Q: What does PBEsol ΔSCF on r2SCAN+rVV10 geometries give for a W atom (in a molecule with no bond to the surface; bonded to 6 Cl) of intact adsorbed WCl6 on a-SiO₂ (4.1 OH/nm²) (adsorbed at an areal density of 0.69/nm²) (remark: not checked against measurements; one small patch, and a learned potential made the glass; the surface is metastable, as it has a lower form; less sure, as electrons probably drifted into a level that the hole pulls down; less sure for a transition metal in a compound)?
A: The EB(W 4f7/2) − EB(W 4f7/2 of W bonded to 6 Cl in gas-phase WCl₆) is -0.63 eV.